Calculated properties

CrW2CN2 (space group I4/mmm, no. 139); PET-OMat-S (machine-learned potential); ΔHf -0.11 eV/atom